DFT results

Within PBEsol, Au2CuSn4 in No. 166 is found to have a DOS within ~0.2 eV of E_F of 0.404 states/eV per atom.
Within TASK, MgCd2Hg2S5 in No. 160 (pressure: 2 GPa) is found to have a calculated minimum direct energy gap of 1.555 eV.
Within HSE06, Cu4LiAl in No. 12 (ε_[001] = -1%, uniaxial) is found to have an average volume per atom of 13 Å³/atom.
Within HSE06, B2Al6N4Sb3As in Cm is found to have a DOS within ~0.4 eV of E_F of 0.115 states/eV per atom.
Within MACE-MPA-0 (machine-learned potential), Zr3RuZn2 in No. 139 (I4/mmm ordered phase, 67% dissimilar pairs) is found to have an isotropic shear modulus μ (Hill approximation) of 32.38 GPa, an isotropic Young's modulus in the Voigt–Reuss–Hill (VRH) scheme of 89.48 GPa, a highest Γ-point phonon frequency of the simulation cell of 198.1 1/cm, an energy per atom referenced to the P4/mmm atomic arrangement of 40.77 meV/atom, a ν_H of 0.382 and a polycrystalline longitudinal elastic wave velocity v_l of 4.691 km/s.
Within SevenNet-0 (machine-learned potential), ScTi2NiO6 in R3 is found to have a lowest optical phonon frequency at Γ (imaginary shown as negative) of 154.4 1/cm.
Within BLYP, Fe5Ga in P4/mmm is found to have a calculated bandgap of 0.0 eV.
Within PBEsol, UCu2P2 in No. 164 is found to have a lattice parameter a of 3.845 Å, a lattice parameter c of 6.311 Å, a theoretical density of 8.778 g/cc, a ⟨d_NN⟩ of 2.411 Å, a shortest bond length from Cu to its first coordination sphere of 2.326 Å and a distance from Cu to its farthest first-shell neighbor of 2.360 Å.
Within PBEsol, Co2FeNiS6 in No. 146 (ε_[0001] = -0.75%, uniaxial) is found to have a calculated bandgap of 0.0 eV.
Mo4Ir in I4/m was studied in PET-OMat-S (machine-learned potential) (remark: without LO-TO splitting), where its top zone-centre optical mode equals 232 1/cm.
Within PBEsol, Mg3Zn3S4Se2 in No. 156 (ε_[1-100] = +1%, uniaxial) is found to have an average volume per atom of 22 Å³/atom.
Within PBEsol, Fe3PtNi4 in No. 12 is found to have an average volume per atom of 11 Å³/atom.
Y4Pt4GaSn in No. 128 was studied in PET-OMAD-S (machine-learned potential), where its bulk elastic modulus equals 104 GPa.
GaAsAl4N2P4 in No. 8 was studied in r2SCAN, where its calculated minimum direct energy gap equals 1.450 eV.
Sc4PtAu2Ga in R-3m was studied in LDA, where its DOS within ~0.2 eV of E_F equals 0.727 states/eV per atom.
YbRu3B2 in No. 191 was studied in r2SCAN (remark: doubtful: two programs disagree under PBEsol), where its theoretical density equals 10.70 g/cc, its ⟨d_NN⟩ equals 2.293 Å, its lattice parameter a equals 5.513 Å and its lattice parameter c equals 2.934 Å. In the lab, it shows a = 5.464 Å (hexagonal CeCo3B2 type).